First-principles data

When ordered NbAs0.25P0.75 in #25 is calculated with PBE (remark: doubtful), the density of states N(E) averaged over approximately EF ± 0.2 eV is 0.131 states/eV per atom. When CoPb2TeO6 in Fm-3m is calculated with PBE (remark: not the ground state), the E_form is -0.97 eV per atom. We ran PBEsol on Li2GeMoO6 in #148 and found that its unit-cell parameter a is 5.013 Å, its cell length c is 13.09 Å, its mass per unit volume is 4.870 g cm⁻³, its mean NN distance is 1.907 Å, its minimum first-shell distance around O is 1.889 Å and its maximum distance from O to its first-shell neighbors is 1.969 Å. When YAgTe2 in #113 is calculated with PBEsol, the V/N is 28.2 Å^3/atom. When ScAl3O6 in #148 is calculated with MACE-MPA-0+D3(BJ) (machine-learned potential), the C44 is 75.14 GPa. We ran RPBE on Ta2W2S5Se3 in #8 (+4.5% biaxial strain parallel to (100), zero out-of-plane strain) and found that its density of states N(E) averaged over approximately EF ± 0.4 eV is 0.390 states/eV per atom. When GaGeN2 in #194 is calculated with PET-OMat-S (machine-learned potential), the bulk elastic modulus is 131 GPa. We ran SCAN on alpha-cesium tin iodide in #221 and found that its average electron effective mass is 0.09 m0.